DFT results

Calculations on TaNO in C2/m (+1.5% shear strain between [100] and [010]) with DFT (PBEsol) yield a strain energy Es of 0.546 meV atom⁻¹ and a shear component of the stress tensor of 0.868 GPa.

With SevenNet-0+D3(BJ) (machine-learned potential), we obtain for InGaB2As4 in P1 (+1.5% biaxial strain in the (001) plane) a strain energy Es of 1.767 meV atom⁻¹ and an average in-plane normal stress (+ tensile, − compressive) of 1.007 GPa.

Calculations on MnNi5 in #189 (-0.75% biaxial strain in the (0001) plane) with HSE12s (remark: doubtful) yield a strain energy Es of 1.398 meV atom⁻¹ and an average in-plane normal stress (+ tensile, − compressive) of -2.053 GPa.

Calculations on Mg4SiGeO8 in F-43m (+0.75% biaxial strain in the (001) plane) with PET-OMAD-S (machine-learned potential) yield a strain energy Es of 1.034 meV atom⁻¹ and an average in-plane normal stress (+ tensile, − compressive) of 2.252 GPa.

Calculations on tetragonal AgGaS2 (-0.8% biaxial strain in the (110) plane) with PET-OMat-S (machine-learned potential) yield a strain energy Es of 0.822 meV atom⁻¹ and an average in-plane normal stress (+ tensile, − compressive) of -0.752 GPa.

With DFT-LDA, we obtain for ZnSnGePAs in #1 (+2% biaxial strain in the (001) plane, other dimensions held) a strain energy Es of 8.104 meV atom⁻¹ and an average in-plane normal stress (+ tensile, − compressive) of 2.946 GPa.

Calculations on Mn8Ge in #139 (+1.6% biaxial strain in the (001) plane) with PET-OMat-S (machine-learned potential) yield a strain energy Es of 2.416 meV atom⁻¹ and an average in-plane normal stress (+ tensile, − compressive) of 1.846 GPa.

With DFT (PBEsol), we obtain for SnSi4 in I-4m2 (-2% biaxial strain in the (001) plane) a strain energy Es of 8.126 meV atom⁻¹ and an average in-plane normal stress (+ tensile, − compressive) of -2.951 GPa.

Calculations on Nb2MnIn in #123 (-1.5% biaxial strain in the (001) plane) with MACE-MPA-0 (machine-learned potential) yield a strain energy Es of 5.916 meV atom⁻¹ and an average in-plane normal stress (+ tensile, − compressive) of -3.731 GPa.

Calculations on InGaS3 in #36 (+2.4% biaxial strain in the (010) plane, other dimensions held) with SevenNet-l3i5+D3(BJ) (machine-learned potential) yield a strain energy Es of 10.33 meV atom⁻¹ and an average in-plane normal stress (+ tensile, − compressive) of 2.949 GPa.

Calculations on rhombohedral KNbO3 in #160 (-4.5% biaxial strain in the (11-20) plane) with WC yield a strain energy Es of 57.90 meV atom⁻¹ and an average in-plane normal stress (+ tensile, − compressive) of -17.73 GPa.

Calculations on GeH3Cl in #36 (+2% biaxial strain in the (001) plane, other dimensions held) with r2SCAN+D3(BJ) yield a strain energy Es of 0.616 meV atom⁻¹ and an average in-plane normal stress (+ tensile, − compressive) of 0.293 GPa.

With PET-OMat-S (machine-learned potential), we obtain for CsVCl3 in #194 (+1.5% biaxial strain in the (0001) plane, other dimensions held) a strain energy Es of 1.162 meV atom⁻¹ and an average in-plane normal stress (+ tensile, − compressive) of 0.400 GPa.

With GFN1-xTB (tight binding), we obtain for CoNb6 in #139 (+1.5% uniaxial strain along [001], other dimensions held) a strain energy Es of 3.185 meV atom⁻¹ and a longitudinal stress in uniaxial tension (+) or compression (−) of 2.363 GPa.

Calculations on BeCdZnSe3 in #44 (-3.6% uniaxial strain along [010]) with DFT (PBEsol) yield a strain energy Es of 7.376 meV atom⁻¹ and a longitudinal stress in uniaxial tension (+) or compression (−) of -2.943 GPa.

Calculations on GdNi2P2 in I4/mmm (+1.6% uniaxial strain along [100], other dimensions held) with MACE-MPA-0 (machine-learned potential) yield a strain energy Es of 3.044 meV atom⁻¹ and a longitudinal stress in uniaxial tension (+) or compression (−) of 4.166 GPa.

Calculations on Mg2Au2Ga in #71 (+3% biaxial strain in the (010) plane, other dimensions held) with PET-MAD-S 1.6 (machine-learned potential) yield a strain energy Es of 16.27 meV atom⁻¹ and an average in-plane normal stress (+ tensile, − compressive) of 4.341 GPa.

Calculations on SrO in #194 (-1% biaxial strain in the (11-20) plane) with PET-OMat-S+D3(BJ) (machine-learned potential) yield a strain energy Es of 2.119 meV atom⁻¹ and an average in-plane normal stress (+ tensile, − compressive) of -1.985 GPa.

With r2SCAN meta-GGA, we obtain for YPd5Al4 in #123 (+0.75% uniaxial strain along [100]) (remark: doubtful: the k-mesh, or the interpolation on it, may be too coarse) a strain energy Es of 0.324 meV atom⁻¹ and a longitudinal stress in uniaxial tension (+) or compression (−) of 0.861 GPa.

With r2SCAN meta-GGA, we obtain for Ca2SnO4 in #55 (-1.5% biaxial strain in the (010) plane) a strain energy Es of 4.715 meV atom⁻¹ and an average in-plane normal stress (+ tensile, − compressive) of -3.654 GPa.

With r2SCAN meta-GGA, we obtain for Au3Cu7 in #12 (+2.4% uniaxial strain along [100], other dimensions held) (remark: doubtful) a strain energy Es of 5.209 meV atom⁻¹.

With EAM (force field), we obtain for Ag4Co in #72 (-0.75% uniaxial strain along [100]) a strain energy Es of 0.168 meV atom⁻¹ and a longitudinal stress in uniaxial tension (+) or compression (−) of -0.431 GPa.

Calculations on CuAl6 in I4/mmm (-2.25% biaxial strain in the (001) plane, other dimensions held) with EAM (force field) yield a strain energy Es of 11.39 meV atom⁻¹ and an average in-plane normal stress (+ tensile, − compressive) of -5.814 GPa.

With PET-OMAD-S (machine-learned potential), we obtain for LiN3 in #166 (+3.38% shear strain between [0001] and [1-100]) a strain energy Es of -0.631 meV atom⁻¹ and a shear component of the stress tensor of -0.453 GPa.